Computed values

compound  system  theory  remark  Ta 4f7/2 binding energy (referenced to the Fermi level, calibrated to one measured line) [eV]
bare cubic TaN(100), distorted  surface Ta atom (bonded to 5 N, and to Si of the adsorbate; 0.6 Å below the adsorbate-free surface's top heavy atom) beside reacted SiH2Cl2 (split into ClH2Si (on Ta) and Cl (on Ta)), coverage 0.65 per nm²  RPBE ΔSCF on r2SCAN+rVV10 geometries  its lab check passed, but had no case like this; the thin slab distorts; the surface is metastable, as it has a lower form; the slab is probably too thin, so it may be 0.4 eV off; its calibration, in a metal, may not carry over; other products may be lower  23.46